Calculated properties

* C2O6SrZn (R-3), ε_biax = +0.75% in the (10-10) plane: BLYP calculated smallest direct gap 4.382 eV
* CsRbV2N4 (F-43m), +2% uniaxial strain along [110], other dimensions held: DD-RSH-CAM calculated smallest direct gap 1.327 eV
* AcAg2BS4 (I222), -3.6% uniaxial strain along [100]: r²SCAN calculated smallest direct gap 0.987 eV
* sulfur (S) (P3221), under uniaxial strain of +1.5% in the [0001] direction: HSE06+D3 calculated smallest direct gap 3.467 eV, strain energy 2.379 meV atom⁻¹, uniaxial stress (+ tensile, − compressive) 1.988 GPa
* Ca2ZnTe2S (Immm): HSE06 calculated smallest direct gap 2.300 eV
* Sr2Hf3O8 (C2/m), at 3 GPa: evGW@r2SCAN calculated smallest direct gap 7.336 eV
* Cu2GeO3 (Cc): HSE06 calculated smallest direct gap 1.702 eV
* antiferroelectric potassium cyanide, [001]–[100] shear strain: +6.75%: r2SCAN+D3(BJ) calculated smallest direct gap 5.760 eV
* GeMg2Se4 (Fd-3m): TASK (remark: doubtful: the gap is so narrow that the bands may be crossed or inverted) calculated smallest direct gap 0.109 eV [observed: GeMg2Se4 (orthorhombic, Pnma): band gap 2.02 eV (single crystal)]
* Ga2NP (R3m), ε_biax = +3% in the (0001) plane: HISS calculated smallest direct gap 0.246 eV, strain energy 23.47 meV atom⁻¹, average of the two in-plane principal stresses (tension taken as positive) 7.536 GPa
* LiPtScSi (F-43m), ε_biax = +2% in the (001) plane: DSH calculated smallest direct gap 1.761 eV
* zincblende magnesium selenide: HLE16 calculated smallest direct gap 3.999 eV [observed: band gap 4.0 eV (zincblende)]
* F6SrZn2 (C2/m), ε_biax = +2.4% in the (001) plane: DD-r2SCANH calculated smallest direct gap 10.90 eV
* Al4As3Sb (Pmm2): r2SCAN+rVV10 calculated smallest direct gap 1.142 eV
* Cd2Zn3S2Se3 (Imm2), -2.25% uniaxial strain along [010]: r²SCAN calculated smallest direct gap 1.520 eV
* H2SSr2 (P-3m1), in the unit cell of Ba2SH2: PBEsol calculated smallest direct gap 3.100 eV
* YInGaAlSb4 (Pm): optPBE-vdW (remark: doubtful: the gap is so narrow that the bands may be crossed or inverted) calculated smallest direct gap 0.214 eV
* As2BrCClSr2 (Cm), under uniaxial strain of -1% in the [010] direction: mTASK calculated smallest direct gap 2.054 eV
* CuBiO4 (I-4): mTASK calculated smallest direct gap 1.523 eV
* Au4BrClK6 (I4/mmm): LDA (VWN) calculated smallest direct gap 0.617 eV
* Br6PdRa (R-3m), in the unit cell of RaPdCl6: HSE06 calculated smallest direct gap 0.612 eV
* Mg2STe (P3m1): PBEsol calculated smallest direct gap 1.446 eV
* IrPTe (Pca21), on the lattice of IrAsTe: HSE06 calculated smallest direct gap 2.063 eV
* AuBiS2 (R-3m), +0.75% biaxial strain in the (0001) plane: N12 calculated smallest direct gap 1.567 eV
* half-Heusler HfPdSn (F-43m), ε_biax = -1.2% in the (111) plane: PBEsol calculated smallest direct gap 1.216 eV
* rubidium azide (RbN3) (P4/mmm): TPSS calculated smallest direct gap 4.046 eV
* MgSSeZn (R3m), P = 1.5 GPa: HISS calculated smallest direct gap 3.265 eV
* barium oxide (BaO) (P63/mmc), B4-type starting model: TASK calculated smallest direct gap 3.836 eV [observed: BaO (NaCl type, Fm-3m): smallest direct gap 3.98 eV (single crystal, 2 K, direct gap at X point)]
* CaC2-type barium peroxide: evGW0@r2SCAN calculated smallest direct gap 4.255 eV
* Cd3HgTe4 (R3m), under uniaxial strain of +2.25% in the [1-100] direction: HSE06 calculated smallest direct gap 0.825 eV, strain energy 2.365 meV atom⁻¹, uniaxial stress (+ tensile, − compressive) 0.967 GPa [observed: Cd0.75Hg0.25Te (alloy, F-43m): optical gap 1.15 eV (film, electrodeposited as x = 0.72, annealed at 300 C with Hg loss, optical absorption)]
* TlIn3Br4 (Cmmm): HSE06 calculated smallest direct gap 1.830 eV
* CoIr3Sb4Te4 (R3), ε_biax = -1.2% in the (0001) plane: r²SCAN calculated smallest direct gap 0.997 eV